Computed values

We ran DFT-PBEsol on K2CsAsO4 [I-42m] (at 2.5 GPa) and found that its lowest ω_opt(Γ) (< 0 if imaginary) is 56.69 cm-1, its average electronic part of the relative permittivity is 2.802, its long-wavelength index of refraction (isotropic average) is 1.674 and its birefringence Δn (ne − no) is 0.000.
We ran BEEF-vdW on NbLa2AsO8 [I-4m2] (-1% biaxial strain in the (100) plane) and found that its volume per atom is 16.0 Å3/atom.